First-principles data

Calculations on Zr4N [Pm-3m] with PET-OMat-S (machine-learned potential) yield a shear modulus (Hill average) of 57.16 GPa, a Young's modulus (Hill average) of 149.4 GPa, an elastic constant C11 of 189.8 GPa, an elastic constant C12 of 98.21 GPa, an elastic constant C44 of 66.26 GPa and a Poisson's ratio (Hill average) of 0.307.